Computed values

We ran GGA-PBEsol on the vanadium chromium boride VCr3B2 in Fmm2 (+1.6% uniaxial strain along [001]) and found that its frequency of the lowest Γ-point optical mode (negative values denote imaginary frequencies) is -114.5 cm^-1. When the rubidium zinc oxide Rb2ZnO2 in Ibam is calculated with r²SCAN, the frequency of the lowest Γ-point optical mode (negative values denote imaginary frequencies) is 53.48 cm^-1, the average ε∞ is 3.221 and the polarization-averaged long-wavelength refractive index is 1.795. We ran GGA-PBEsol on ScY4N5 in I4/m (on the lattice of ScIn4N5) and found that its frequency of the lowest Γ-point optical mode (negative values denote imaginary frequencies) is 136.4 cm^-1. When WMoSi4C6 in P3m1 is calculated with r²SCAN, the frequency of the lowest Γ-point optical mode (negative values denote imaginary frequencies) is 67.94 cm^-1.